{"formula": "α-cristobalite SiO2(101), θ(F) = 4.9 nm⁻²", "case": "ligand transfer F* + SiBr(CH3)3 → Br* + SiF(CH3)3, which hands Br to a top Si atom (originally bonded to 3 O and 1 F), 1.63 nm² supercell", "xc": "transition-state theory on ωB97M-V//r2SCAN+rVV10 with a CCSD(T) cluster correction", "remark": "r2SCAN+rVV10 missed its lab check on barriers", "log10 of the gas-surface reaction rate per open site in s⁻¹ at 1 Torr and 150 °C, gas phase as the initial state": -19.6, "log10 of the gas-surface reaction rate per open site in s⁻¹ at 1 Torr and 250 °C, gas phase as the initial state": -15.7, "log10 of the gas-surface reaction rate per open site in s⁻¹ at 1 Torr and 350 °C, gas phase as the initial state": -13.1, "log10 of the first-order rate constant in s⁻¹ for reaction of the adsorbed reactant at 150 °C": -12.6, "log10 of the first-order rate constant in s⁻¹ for reaction of the adsorbed reactant at 250 °C": -7.9, "log10 of the first-order rate constant in s⁻¹ for reaction of the adsorbed reactant at 350 °C": -4.7}